compound; symmetry; system; theory; lowest optical phonon frequency at Γ (imaginary shown as negative) [cm-1]
VF5; P4/n; -; SevenNet-l3i5+D3(BJ) (machine-learned potential); 11.23
MgGa2PbN4; I-42m; on the lattice of MgGa2SnN4; r²SCAN; 139.2